{"formula": "a-In-Zn-O (cation ratio In:Zn = 2:1)", "case": "O atom (neighbours Zn at 1.86 Å (which has 4 O), In at 2.09 Å (5 O), In at 2.09 Å (6 O)), quenched sample no. 6, free of defects, convolved with a 1 eV broadening function, energies calibrated on the observed peak of ZnO", "xc": "LAK with a full core hole on r2SCAN geometries", "remark": "such values missed their lab check; a learned potential made the glass", "leading-edge position of the O K-edge XAS at σ_abs = 0.25 Mb [eV]": 531.19, "O K-edge absorption centroid position in the 528–548 eV window [eV]": 538.56, "1st peak energy in O K-XANES (of 4 peaks) [eV]": 534.1, "O K-edge absorption peak energy (2nd of 4 peaks) [eV]": 537.9, "photon energy at the 3rd of 4 O K-edge absorption maxima [eV]": 540.0, "energy of the 4th of 4 peaks in the oxygen K-edge X-ray absorption spectrum [eV]": 544.2}
{"formula": "dissociation of adsorbed SiH2Cl2 into SiHCl2* and H* on Si-terminated WSi2(112) (tetragonal phase) bearing 9.6 CO per nm²", "case": "surface cell area 1.24 nm²", "xc": "RPBE//rev-vdW-DF2", "remark": "the layer has a lower arrangement that the search missed; the surface itself rearranges; counts from the reactant's rearranged layer; the top may be too high, as its layer is in a higher form than the reactant's; the search may have missed a lower arrangement of the layer; may include a further rebuilding of the surface; the layer is metastable; only an estimate, as no saddle converged; it binds differently on the clean surface", "ΔETS relative to the clean surface (gas-phase reference for both) [eV]": 2.18}
{"formula": "aqueous cleavage of the Ga-O bond of Ga(OH)2(H2O)-OSn(OH)3 (a cluster model of an oxide of In, Ga, Zn or Sn, such as IGZO or ITO) by oxalic acid", "case": "1 M etchant, 3 more waters treated explicitly, bond from the metal to the incoming group forms first", "xc": "ωB97M-V/C-PCM//B3LYP-D4", "remark": "this method missed its lab check; the metal has fewer neighbors than in many solids, so may react far more easily than its film; the metal may hold too few waters; ωB97M-V's barriers on metals are below measured ones; forms with a further bridge, which can be much lower, were left out", "Gibbs free energy barrier at 25 °C (largest rise from the reactants or any preceding minimum) [kJ mol⁻¹]": 52.0, "log10 of the pseudo-first-order Eyring rate constant per bond in s⁻¹ at 25 °C and 1 mol/L etchant": 3.7}
{"formula": "cassiterite (tin dioxide)", "case": "F dopant on an O site complexed with a Zn dopant on a Sn site, charge 0, spin 1/2, about Cs symmetry, nucleus: Sn with 6 O at 2.03 to 2.09 Å, 4.8 Å from the atom with the most spin, mean of 2 alike", "xc": "DD-PBE0 on HSE06 geometries", "∫(ρ↑ − ρ↓) dV over the atom's Voronoi cell [electrons]": 0.000}
{"formula": "(0001) surface of β-Si3N4 covered with NH2 (6.0 nm⁻²) and NH (6.0 nm⁻²)", "case": "reaction Ga-N-H* + TiCl4 → Ga-N-TiCl3* + HCl (next cycle's ligand exchange; following N-H* + GaMe3 → N-GaMe2* + CH4 and then N-GaMe2* + NH3 → N-GaMe(NH2)* + CH4 and then N-GaMe(NH2)* + NH3 → N-Ga(NH2)2* + CH4; the grafted Ga is bonded to one N and one NH2 of the surface), 1.50 nm² supercell", "xc": "RPBE//r2SCAN+rVV10", "remark": "r2SCAN+rVV10 missed its lab check on barriers; a higher saddle may lie on the way; the path ends above the lowest product, and the step's own rise may be far lower", "effective barrier with desorption included (largest climb from any state to a later one along the reaction path) [eV]": 1.09}
{"formula": "chlorine substituting for oxygen in amorphous InGaZnO4 with a low density of 4.75 g/cm³", "case": "charge +1, as a chloride ion, with Cl bonded to Zn at 2.45 Å, In at 2.61 Å, Zn at 2.63 Å, Zn at 2.82 Å", "xc": "r²SCAN", "remark": "a learned potential made the glass", "harmonic wavenumber of the highest localised defect vibration (host immobilised) [1/cm]": 259, "q_Bader of that Cl [e]": -0.67}
{"formula": "H2 on Cp-precovered Ir(111) (2.5 Cp/nm²)", "case": "surface cell area 1.61 nm²", "xc": "r2SCAN+rVV10//rev-vdW-DF2", "remark": "the same calculation in rev-vdW-DF2 missed its lab check on clean surfaces", "Ead (negative = bound) [eV]": -0.11}
{"formula": "amorphous In-Ga oxide (In:Ga = 2:1)", "case": "O atom (bonded to 2 In and 2 Ga; 2.58 Å from the defect) at an O vacancy (charge 0; the missing O was bonded to 1 In and 2 Ga; nearest metals Ga at 1.5 Å, In at 2.1 Å, Ga at 2.1 Å, In at 3.0 Å and In at 3.5 Å)", "xc": "HSE06 on r2SCAN geometries", "remark": "such values missed their lab check; a learned potential made the glass", "¹⁷O quadrupolar coupling constant C_Q [MHz]": -2.34}
{"formula": "Co diffusing along the (11-21)[1-100] STGB of hcp Ru", "xc": "RPBE", "remark": "the same calculation in r2SCAN missed its lab check", "activation energy Q for diffusion parallel to [1-100], incl. any defect formation [eV]": 3.14, "activation energy Q for diffusion parallel to [11-2-6], incl. any defect formation [eV]": 3.14, "minimum activation energy over directions, referenced to bulk diffusion [eV]": -1.45, "Ea,gb(min) − Ea,bulk + ΔE_seg [eV]": -1.69}
{"formula": "α-cristobalite SiO2(101) slab with 4.9 single Si–OH groups per square nanometer of surface", "case": "reaction Zn-O-H* + GaMe3 → Zn-O-GaMe2* + CH4 (next cycle's ligand exchange; following O-H* + ZnMe2 → O-ZnMe* + CH4 and then O-ZnMe* + H2O → O-Zn(OH)* + CH4; the grafted Zn is bonded to one O and one OH of the surface), 1.63 nm² supercell", "xc": "r2SCAN+rVV10", "computed gap between the highest occupied and lowest unoccupied levels of the unreacted thin slab (surface states included) [eV]": 5.60, "computed thin-slab Eg at the TS including surface states [eV]": 4.45, "computed HOMO–LUMO gap of the thin slab after reaction (including surface states, any gaseous by-product removed) [eV]": 4.82}
{"formula": "H-passivated Si(100)-2×1 surface made up of H–Si–Si–H dimers", "case": "band of the antisymmetric C-H stretch of CH3 bonded to C (the higher in wavenumber of 2 such; 4 modes per cell) at the reacting site after the step Si-H* + Ir(acac)3 → Si-Ir(acac)2* + Hacac, cell area 1.2 nm²", "xc": "GGA-PBEsol", "remark": "the product may have lower forms", "⟨d⟩ of the stretching bonds [Å]": 1.100}
{"formula": "surface reaction SiH2I2* → SiHI2* + H* over NiSi(111) (Ni/Si termination) at an iPr-amd coverage of 1.3 per nm²", "case": "1.54 nm² cell, iPr-amd: N,N'-diisopropylacetamidinate", "xc": "optB88-vdW//rev-vdW-DF2", "remark": "the same calculation in rev-vdW-DF2 missed its lab check on clean surfaces' barriers; any barrier to entering the layer is left out", "transition-state energy relative to the gas-phase reactant [eV]": -0.57}
{"formula": "the reaction Sc(MeCp)3* → Sc(MeCp)2* + (MeCp)* on Al/Sc-terminated Al3Sc(111) precovered with 6.9 H per nm²", "case": "2.03 nm² cell", "xc": "rev-vdW-DF2", "remark": "this method missed its lab check on clean surfaces' barriers; the surface itself rearranges; the barrier may be too high, as the path starts above the reactants' lowest state; the search may have missed a lower arrangement of the layer; no saddle was found on the path", "activation energy along the proposed path, from the adsorbed reactant [eV]": 0.47}
{"formula": "RhAl", "sg": "Pm-3m", "case": "V migration by the vacancy mechanism, on Al's site, paired with a vacancy of Al", "xc": "optB86b-vdW on r2SCAN geometries", "remark": "not checked against measurements; activation energies built on it missed their lab check", "Em (3D) [eV]": 2.72, "highest saddle-point energy for solute jumps, relative to the most stable solute–vacancy pair [eV]": 2.72}
{"formula": "short-circuited metal/ferroelectric/metal stack of wurtzite Al0.67Sc0.33N (0001) on Mo(110), topped by W(110)", "case": "8 cation planes thick, ordered alloy with zigzag chains of the rarer cation, bcc Mo and bcc W strained to fit the film, abrupt single-domain model, at the top electrode", "xc": "LDA on r2SCAN+rVV10 geometries", "remark": "the same calculation in r2SCAN+rVV10 missed its lab check; includes any change in the interface's bonding", "switching-induced shift of the electron injection barrier (P away from minus toward the electrode) [eV]": -0.48}
{"formula": "Σ9(221)[1-10] STGB in CsCl-type NiAl with Ti substituted for Al", "case": "solute coverage 1.35 atoms/nm²", "xc": "RPBE", "remark": "not checked against measurements; a lower structure may exist", "E_seg (best site, relative to the matching site in bulk NiAl, negative if bound) [eV]": -0.45}